First-principles data

compound & space group & case & theory & lowest zone-centre optic mode frequency (negative when imaginary) [cm-1] \\
\hline
Sr$_{4}$NiPtCu$_{2}$P$_{4}$ & Imm2 & -2% biaxial strain in the (001) plane & PBEsol & 82.48 \\